With HSE06, we obtain for a film with its surfaces parallel to the (0001) planes of NiCu2Al2 (thickness t ≈ 10 Å (ordered-cell indices), In substitution at the outermost Al sites) a work function φ of 3.6 eV.
With rVV10, we obtain for a sheet of LaFAt2 in R3m (2 layers) (remark: doubtful: the result may have an error that comes from the set-up or the analysis) an EA of 3.8 eV.
With r2SCAN, we obtain for LaAuS2 in Pmma, no. 51 a volume of 25 Å³/atom.
Calculations on a neutral Pt vacancy defect (Vac_Pt) in TiWCoPt in Pmmm, no. 47 (32-atom simulation cell, with respect to the elemental phases) with HSE06 (remark: doubtful: it includes the strain energy of another functional's geometry) yield a defect formation energy of 4.6 eV.
Calculations on SrPtAl6 in P4/mmm with PET-MAD-S 1.6 (machine-learned potential) yield a volume of 20 Å³/atom.
Calculations on Y substituting for Lu (site 1 of 2) in LuBi3O6 in R-3 (1 in 4) with HSE12 yield a theoretical maximum gap around the Fermi energy of 3.973 eV and a theoretical E_gap (HOMO-LUMO) of 3.973 eV.
Calculations on a freestanding sheet of Ga4Se3S in Pmc21, no. 26 (thickness of 2 layers) with HSE06+D3 (remark: doubtful) yield an ionization potential of 6.2 eV.
With optB88-vdW, we obtain for a freestanding sheet of SnB2O3F2 in P31m, no. 157 (thickness of 5 layers) (remark: doubtful) a work function φ of 10.1 eV.